Calculated properties

r²SCAN gives an O atom (bonded to 1 In, 1 Ga and 2 Zn at 1.91 to 2.34 Å) in amorphous InGaZnO4 of low density (4.75 g/cm³) (defect-free, quenched sample 6) (remark: such values missed their lab check; a learned potential made the glass) a quadrupole coupling C_Q of ¹⁷O of -2.23 MHz and a field-gradient asymmetry η of 0.74.